Computed values

[DFT (r2SCAN)] ScHf2N2 (space group Immm), dilute Sb solute: heat of solution of Sb on N's site = 3.93 eV, heat of solution of Sb on N's site at saturation = 5.59 eV, change of volume by one atom of Sb on N's site = 25.3 Å³